Calculated properties

## Zr2CoNi in P2_1/m, no. 11, under 12 GPa
WC results
electronic density of states near the Fermi level (within about 0.2 eV): 0.766 states/eV per atom

## InSeI (indium selenoiodide) in C2/m, no. 12
rVV10 results
remark: doubtful: it relaxed to a cell whose proportions differ from the given one's by over 8%
hole conductivity effective mass (directional harmonic mean): 0.353 mₑ
Voigt–Reuss–Hill shear modulus: 7.94 GPa
Young's modulus (Voigt–Reuss–Hill average): 20.96 GPa
Poisson's ratio (Hill): 0.321

## Ti4MoWC4 in Pm, no. 6, ε_biax = -0.75% in the (001) plane
DFT (r2SCAN) results
V/N: 11.5 Å³ per atom

## Ag2CaPbBr6 in R3
DFT (r2SCAN) results
relative permittivity ε_r (electronic contribution, averaged over directions): 4.132
zero-frequency electronic refractive index (directional average): 2.033